crystal & case & theory & remark & O 1s XPS binding energy shift (initial-state approximation) referenced to the mean of all O sites in the defect-free film [eV] & O 1s binding energy shift in the initial-state approximation, relative to the same atom without the defect [eV] \\
\hline
non-crystalline In-Ga oxide of metal composition In:Ga = 2:1 & O atom (bonded to 1 In and 2 Ga; 3.45 Å from the defect) at an O vacancy (charge 0; the missing O was bonded to 3 In; nearest metals In at 1.6 Å, In at 1.9 Å, In at 2.3 Å, In at 3.3 Å and In at 3.5 Å) & r2SCAN & not checked against measurements; a learned potential made the glass; with the core hole its sign may differ & -0.55 & -0.28 \\